LDA gives CsRb2Bi3Te2SSe3 (Cm) (remark: doubtful: it includes the strain energy of another functional's geometry) a mixing enthalpy with respect to Cm Cs3Bi3Te2SSe3 and Cm Rb3Bi3Te2SSe3 of 1.911 meV per atom.